LDA predicts that a sheet of C (-1% biaxial strain in its plane) has a WF of 4.40 eV.
PBEsol gives a freestanding sheet of Ge<sub>2</sub>MoCrTe<sub>6</sub> (under an in-plane biaxial strain of -2%) (remark: doubtful) a WF of 4.85 eV.
PBEsol gives a sheet of TaSe2 (+0.75% uniaxial strain along a shortest lattice vector) a WF of 5.50 eV.
PBE predicts that a sheet of TiVS4 has a WF of 5.57 eV.
PW91 gives a freestanding sheet of CrBi<sub>2</sub>S<sub>2</sub>Te<sub>2</sub> (remark: doubtful) a WF of 4.16 eV.
PBE predicts that a freestanding sheet of NbSSe (remark: doubtful) has a WF of 5.86 eV.
PBEsol gives a freestanding sheet of MoReS<sub>4</sub> a WF of 4.50 eV.
PBE gives a freestanding sheet of WSSe a WF of 5.19 eV.